Computed values

Calculations on LiInPI (space group R3m) (at 1 GPa) with PBE+D3(BJ) (remark: doubtful) yield a hole effective mass (harmonic mean over directions) of 0.398 m_0.
With LDA (VWN), we obtain for ScGaN2 (space group P3m1) a hole effective mass (harmonic mean over directions) of 2.445 m_0.
With LDA, we obtain for ordered Zr₀.₅Ti₀.₅I₄ (space group C2) a hole effective mass (harmonic mean over directions) of 0.586 m_0.
With PBE, we obtain for cubic perovskite LAO (+1.6% equibiaxial strain in (001), other strain components zero) (remark: doubtful) a hole effective mass (harmonic mean over directions) of 0.928 m_0.
Calculations on Rb2O6BrCl (space group Cm) with PBEsol yield a hole effective mass (harmonic mean over directions) of 2.323 m_0.
Calculations on InTaCl8 (space group P2) with PBE+D3(BJ) (remark: doubtful) yield a hole effective mass (harmonic mean over directions) of 2.569 m_0.
Calculations on a 2D form of ZrSSe with rSCAN yield a hole effective mass (harmonic mean over directions) of 0.232 m_0.
With mBJ, we obtain for AlGa₂PAs₂ (space group Imm2) (biaxial ε∥ = +0.5%, (001) plane) a hole effective mass (harmonic mean over directions) of 0.279 m_0.
With PBE, we obtain for K₂S₃ (potassium trisulfide) (space group Cmc2₁) a hole effective mass (harmonic mean over directions) of 2.517 m_0.
With PBEsol, we obtain for Ba₂CaWO₆ (barium calcium tungstate) (space group I4/m) (biaxial ε∥ = +2.4%, (110) plane) (remark: doubtful) a hole effective mass (harmonic mean over directions) of 4.715 m_0.
Calculations on InZnGaO₄ (space group R3m) with r²SCAN (remark: doubtful) yield a hole effective mass (harmonic mean over directions) of 1.186 m_0.
With PBEsol, we obtain for WZrO₅ (space group Pm) (biaxial ε∥ = +2%, (001) plane) a hole effective mass (harmonic mean over directions) of 2.111 m_0, an energy relative to the unstrained structure of 9.624 meV per atom and an average in-plane stress (σxx + σyy)/2 (tensile > 0) of 5.853 GPa.
Calculations on Ta₂O₅ (tantala) (space group Cmmm) (shear strain of +4.5% between the [010] and [100] directions) with PBE yield a hole effective mass (harmonic mean over directions) of 1.923 m_0.
With PBEsol, we obtain for WMoO6 (space group P4cc) (-0.75% biaxial strain in the (001) plane) (remark: doubtful) a hole effective mass (harmonic mean over directions) of 1.821 m_0.
Calculations on 33R-silicon carbide (+3% uniaxial deformation along [112̄0]) with r²SCAN yield a hole effective mass (harmonic mean over directions) of 0.668 m_0, an energy relative to the unstrained structure of 13.58 meV per atom and an axial stress under uniaxial loading (tensile positive) of 13.84 GPa. Experiment gives unstrained SiC (α, hexagonal, P63mc) a hole mass of 1 m_e.
With PW91, we obtain for Li4TeO5 (space group P-1) (-3% biaxial strain in the (010) plane) a hole effective mass (harmonic mean over directions) of 1.915 m_0.